Calculated properties

Crystal & Symmetry & Case & Method & Calculated minimum direct energy gap [eV] \\
\hline
ScTlGeCl₆ & - & (11-20)-oriented film, ≈10-Å-thick layer with the outermost Cl substituted by Br, indices in the ordered crystal's lattice basis & HSE06 & 4.173 \\
orthorhombic ordered Cd₀.₈Zn₀.₂S & Imm2 & - & HSEsol & 2.079 \\